Calculated properties

With DFT-LDA, we obtain for a sheet of WMo2S3Se3 [Cm] (1 layer) (remark: doubtful) a CBM depth below vacuum of 4.02 eV.

With GGA-PBEsol, we obtain for a (1 1 0) slab of double perovskite Ba<sub>2</sub>MoO<sub>6</sub>Zn (film thickness 5.8 Å) a CBM depth below vacuum of 2.86 eV.

Calculations on a two-dimensional crystal of PtS<sub>4</sub>Sn [P2/m] (1 layer thick) with DFT-LDA yield a CBM depth below vacuum of 5.14 eV.

With GGA-PBE, we obtain for a (11-20) slab of BrKO<sub>3</sub> [R3m] (film thickness 15.1 Å) a CBM depth below vacuum of 2.25 eV.

Calculations on a (11-20) slab of AlAuTe<sub>2</sub> [P3m1] (film thickness 8.8 Å) with DFT-LDA yield a CBM depth below vacuum of 4.09 eV.

Calculations on the (010) surface of YSc4N5 [Immm] (9.2 Å film) with GGA-PBE yield a CBM depth below vacuum of 3.27 eV.

With PBE0@PBE, we obtain for a (10-11) slab of ilmenite-type O<sub>3</sub>SnZn [R-3] (film thickness 8.9 Å) a CBM depth below vacuum of 5.16 eV.

Calculations on the (110) surface of rock-salt BaTe [Fm-3m] (10.0 Å film) with HSE yield a CBM depth below vacuum of 2.22 eV. As measured, BaTe (cubic, Fm-3m) has an electron affinity of 1.43 eV (298 K).

With DFT-LDA, we obtain for a (1 0 0) slab of GaIn<sub>3</sub>Se<sub>2</sub>Te<sub>2</sub> [C2] (film thickness 4.1 Å) a CBM depth below vacuum of 3.97 eV.

Calculations on a (1 0 0) slab of AlAs<sub>2</sub>Ga<sub>2</sub>Sb [Pmn2<sub>1</sub>] (film thickness 6.2 Å) with HSE06@PBE yield a CBM depth below vacuum of 4.61 eV.

Calculations on the (10-10) surface of wurtzite MgTe [P63mc] (8.0 Å film) with r²SCAN yield a CBM depth below vacuum of 3.08 eV.

Calculations on a (0 1 0) slab of Al<sub>2</sub>In<sub>2</sub>N<sub>3</sub>P [Cm] (film thickness 8.8 Å) with RPBE+D3 yield a CBM depth below vacuum of 4.18 eV.

With GGA-PBE, we obtain for the (010) surface of SnSiO4 [Cmmm] (16.1 Å film) a CBM depth below vacuum of 5.60 eV.

With GGA-PBEsol, we obtain for a (0001) slab of O<sub>3</sub>Sc<sub>2</sub> [R-3c] (film thickness 9.4 Å) a CBM depth below vacuum of 3.97 eV.

Calculations on a (11-20) slab of ordered Ga<sub>0.5</sub>Al<sub>0.5</sub>Sb [P3m1] (film thickness 6.6 Å) with PBE0@PBE yield a CBM depth below vacuum of 4.04 eV.

Calculations on a (0 1 0) slab of HfS<sub>3</sub>Sn [Pnma] (film thickness 3.7 Å) with GGA-PBEsol yield a CBM depth below vacuum of 4.27 eV.

With r²SCAN, we obtain for a (11-20) slab of ordered In<sub>0.5</sub>Al<sub>0.5</sub>P [R3m] (film thickness 4.0 Å) a CBM depth below vacuum of 3.58 eV.

With optB88-vdW, we obtain for a (1 0 0) slab of ordered Mg<sub>0.5</sub>Zn<sub>0.5</sub>F<sub>2</sub> [Cmmm] (film thickness 6.5 Å) a CBM depth below vacuum of 4.97 eV.

With r²SCAN, we obtain for a (10-10) slab of wurtzite CdS [P6<sub>3</sub>mc] (film thickness 10.9 Å) a CBM depth below vacuum of 4.38 eV. Experimentally, CdS (P63mc) has an electron affinity of 4.5 eV.

With GGA-PBE, we obtain for a (11-20) slab of AlO<sub>3</sub>Y [R-3c] (film thickness 8.0 Å) a CBM depth below vacuum of 2.50 eV.

With DFT-LDA, we obtain for a two-dimensional crystal of S<sub>8</sub>Sn<sub>2</sub>TiZr [P2] (2-layer) a CBM depth below vacuum of 6.02 eV.

With r²SCAN, we obtain for a two-dimensional crystal of SeTeW [P6<sub>3</sub>mc] (2-layer) (remark: doubtful) a CBM depth below vacuum of 4.68 eV.

Calculations on a (101) thin film of As<sub>2</sub>BaZn<sub>2</sub> (with a thickness of about 12 Å, orientation given in the ordered crystal's own axes) with GGA-PBE yield a CBM depth below vacuum of 3.99 eV.

Calculations on a (0 1 0) slab of CdHgS<sub>4</sub>Zn<sub>2</sub> [Cm] (film thickness 5.9 Å) with GGA-PBEsol yield a CBM depth below vacuum of 4.04 eV.

With PBE0@PBE, we obtain for a (0 1 0) slab of AgAlSSe [Cc] (film thickness 12.5 Å) a CBM depth below vacuum of 3.54 eV.

Calculations on a sheet of SnSSe with HSE (remark: doubtful) yield a CBM depth below vacuum of 5.11 eV.

With GGA-PBE, we obtain for the (11-20) surface of HgZnS2 [P3m1] (3.9 Å film) a CBM depth below vacuum of 3.81 eV.

Calculations on a (11-20) slab of CNNbTi [P3m1] (film thickness 8.9 Å) with GGA-PBE yield a CBM depth below vacuum of 3.55 eV.

Calculations on a (11-20) slab of AgGe<sub>2</sub>InO<sub>6</sub> [R-3] (film thickness 10.4 Å) with GGA-PBEsol yield a CBM depth below vacuum of 5.69 eV.

With DFT-LDA, we obtain for a sheet of GeBiSbTe4 [R3m] (1 layer) (remark: doubtful) a CBM depth below vacuum of 4.99 eV.

With GGA-PBEsol, we obtain for a two-dimensional crystal of GaSb<sub>3</sub>Se<sub>4</sub>Te<sub>2</sub> (remark: doubtful) a CBM depth below vacuum of 4.74 eV.

With vdW-DF-cx, we obtain for a (0 1 0) slab of ordered Hf<sub>0.5</sub>Ti<sub>0.5</sub>O<sub>2</sub> [Pc] (film thickness 9.4 Å) a CBM depth below vacuum of 4.70 eV.